DFT results

According to DD-r²SCANH, SiF4 (I-43m) (at 2 gigapascals) has a computed band gap of 15.25 eV.

At the DFT-r2SCAN level, LuCoPO (P4/nmm) ((001) biaxial strain, ε = +1.5%) shows a computed band gap of 0.00 eV.

According to DFT-HSE06, Be2CdSSe2 (Cmc21) has a computed band gap of 3.60 eV.

According to DFT (LDA), 2H-SnS2 (P-3m1) (at 1.5 GPa) has a computed band gap of 0.81 eV. When SnS2 (P-3m1) at ambient pressure is measured, the band gap is 2.17 eV.

According to r²SCAN+SOC, Mo4SnGeC2 (P-6m2) (at the lattice parameters of Mo4AlGeC2) has a density of states within about 0.2 eV of the Fermi energy of 0.538 states/eV per atom.

According to DFT-r2SCAN, Ga2Al2B3P7 (Imm2) has a B0 of 113 GPa.

According to TASK, Al5P4As (I-4) has a computed band gap of 2.45 eV.

At the DFT-r2SCAN level, Zr3CuZn2 (P4/mmm) (remark: without LO-TO splitting) shows a highest Γ-point phonon frequency of 191 1/cm.